1. BaGaPO (P3m1): r2SCAN ⟨V_Bader⟩(Ba) 25.9 Å^3, ⟨V_Bader⟩(Ga) 14.5 Å^3, ⟨V_Bader⟩(P) 30.8 Å^3, ⟨V_Bader⟩(O) 15.9 Å^3
2. Ca2 O6 Pu1 (No. 58): r2SCAN E_f -2.61 eV/atom